Task: estimate the DFT-r2SCAN result for an O atom (bonded to 1 Ga and 3 Zn; 2.87 Å from the defect) at an O vacancy holding two H (charge 0; as two H on metals; the missing O was bonded to 1 In, 1 Ga and 1 Zn; nearest metals Ga at 1.8 Å, Zn at 2.2 Å, In at 2.3 Å, Zn at 2.8 Å and Ga at 3.6 Å) in amorphous InGaZnO4 (remark: such values missed their lab check; a learned potential made the glass; includes a lasting rearrangement of the glass).
Answer: quadrupole coupling C_Q of ¹⁷O -2.50 MHz and field-gradient asymmetry η 0.55